At the r2SCAN with HSE06 band edges level, a scandium dopant on a hafnium site in trigonal F6HfLi2 (space group P-31m) (under the most favorable growth conditions for the defect) (remark: further charges may be stable) shows an E_form at the VBM (q = 0) of 0.60 eV and an E_form at the VBM (q = -1) of 3.89 eV.

According to r2SCAN+rVV10 with HSE06 band edges, a tellurium dopant on an antimony site in tetragonal Ba4Sb4Ti (space group P4_2/nmc) (under the most favorable growth conditions for the defect) (remark: further charges may be stable) has an E_form at the VBM (q = -1) of 1.98 eV.

At the r2SCAN with HSE06 band edges level, a native aluminum interstitial in orthorhombic Al4GaP5 (space group Imm2) (under the most favorable growth conditions for the defect) (remark: further charges may be stable) shows an E_form at the VBM (q = +1) of 1.63 eV.

According to r2SCAN with HSE06 band edges, interstitial Ge in Sr2Ge3O8 (space group C2/m) (in the growth that favours it most) has an E_form at the VBM (q = +1) of 0.71 eV.